Compound	Symmetry	Case	Method	Remark	Step dipole moment per repeat unit (positive when it reduces the work function) [D]
W	Im-3m	step along the [0-11] direction, of the type produced by an offcut toward (100), on the (211)-oriented surface, vicinal model: unreconstructed (311), single-height steps, terrace width = 7.3 Å	LDA on rescaled PBEsol geometries	such dipoles came out smaller than the few measured ones	0.195
Ni	Fm-3m	B step (close-packed, with a triangular microfacet) on the (111) surface, unreconstructed, one layer high, from the vicinal (221) surface with terraces 7.1 Å wide	RPBE on rescaled PBEsol geometries	such dipoles came out smaller than the few measured ones	0.151
Pt	Fm-3m	step edge parallel to [011] between (100) terraces, vicinal model: unreconstructed (7 -1 1), single-height steps, terrace width = 9.7 Å	GGA-PBEsol	such dipoles came out smaller than the few measured ones	0.051
CoSi₂	-	loosely packed step along the [11-2] direction on the (111) facet, cubic fluorite, unreconstructed, terrace termination: full Si-Co-Si layer, step height: one layer, vicinal plane: (597), terrace width: 13.2 Å, edge: lowest in PBEsol energy at midpoint μ, least coordinated edge atom: Si (CN 5), Si excess over bulk and terraces: 1 per period	LDA on rescaled PBEsol geometries	rough, as it depends on the slab's thickness; such dipoles came out smaller than the few measured ones	0.249